orthorhombic CuHf₂N₄Y [Cmcm, #63] by PET-OMat-S (machine-learned potential) → atomic volume 12.1 Å³ per atom
trigonal C₂Ge₃Hg [P3m1, #156] by SG4 → atomic volume 16.3 Å³ per atom